- rhombohedral YO (R-3m, rhombohedral), neutral Y monovacancy (V_Y) (14-fold site), calculated in a cell of 28 atoms: DFT (PBEsol) net spin moment of the cell 1 μB, largest spin moment on one atom 0.028 μB